With a learned potential, on slabs that it relaxed and DFT didn't, we obtain for Ti24Ge5N21 [P-3m1] a mean surface energy of the equilibrium shape, from slabs that a learned potential relaxed and DFT didn't of 1.35 J/m², a share of the equilibrium shape on its main form of face, from slabs that a learned potential relaxed and DFT didn't of 64 %, a flatness of the equilibrium shape, from slabs that a learned potential relaxed and DFT didn't of 3.47, an elongation of the equilibrium shape, from slabs that a learned potential relaxed and DFT didn't of 1 and a sphericity of the equilibrium shape, from slabs that a learned potential relaxed and DFT didn't of 0.71.
Calculations on Zr₃Tl₂C₂ [R-3m] with a learned potential, on slabs that it relaxed and DFT didn't yield a mean surface energy of the equilibrium shape, from slabs that a learned potential relaxed and DFT didn't of 1.34 J/m², a share of the equilibrium shape on its main form of face, from slabs that a learned potential relaxed and DFT didn't of 42 %, a flatness of the equilibrium shape, from slabs that a learned potential relaxed and DFT didn't of 1.72, an elongation of the equilibrium shape, from slabs that a learned potential relaxed and DFT didn't of 1 and a sphericity of the equilibrium shape, from slabs that a learned potential relaxed and DFT didn't of 0.84.